Calculations on a (101̄0)-oriented RhPdO₂ surface (R3̄m) (4.4 Å film) with DFT-PBEsol yield a surface energy of 1.18 J/m2.

With DFT (r2SCAN), we obtain for indium at the tantalum position (In_Ta) in L12 TaRh₃ (1 in 8) (remark: doubtful) a substitution energy of 1.54 eV.

Calculations on NaScP₂S₆ (Fdd2) with DFT (LDA) (remark: doubtful: it includes the strain energy of another functional's geometry) yield a formation energy of -0.95 eV/atom.

Calculations on a (010)-oriented TaRhGe surface (Pnma) (3.8 Å film) with rev-vdW-DF2 yield a calculated band gap of 0.00 eV.

With DFT (LDA), we obtain for SnGeSe2 (P21/c) a hole mass (harmonic mean over directions) of 0.349 m_e.

Calculations on cobalt at the rhodium position (Co_Rh) in KRhTe₂ (P3̄m1) (1 in 9) with DFT (r2SCAN) yield a substitution energy of 1.04 eV.

With DFT (r2SCAN), we obtain for the (110) surface of FeCoPt4Ni4 (P4mm) (3.8 Å film) a density of states within about 0.2 eV of the Fermi level of 0.769 states/eV per atom and a largest spin moment on one atom of 3.395 μB.

Calculations on arsenic at the selenium position (As_Se) (next to 4 In) in CaMnIn₄Se₈ (R3m) (1 in 16) with DFT-PBEsol yield a substitution energy of 0.93 eV.

With DFT (r2SCAN), we obtain for a (010)-oriented silver gallium oxide surface (Pna2₁) (7.1 Å film) an ionization energy of 6.35 eV.

Calculations on magnesium at the germanium position (Mg_Ge) in bismuth germanate (I4̄3d) (1 in 6) with hybrid DFT (HSE06) yield a calculated widest gap near the Fermi level of 3.942 eV, a calculated gap between filled and empty levels of 0.510 eV, a net spin moment of the cell of 2 μB and a largest spin moment on one atom of 0.160 μB. As measured, undoped Bi4Ge3O12 (eulytite, I-43d) has a band gap of 4.1 eV (298 K, approximate).

With DFT-PBEsol, we obtain for molybdenum at the zirconium position (Mo_Zr) (site 1 of 4) in Zr₅Ti₃N₈ (Cmm2) (1 in 10) a substitution energy of 2.82 eV.

Calculations on YbHg3 (P63/mmc) with hybrid DFT (HSE06) yield a density of states within about 0.2 eV of the Fermi level of 0.390 states/eV per atom.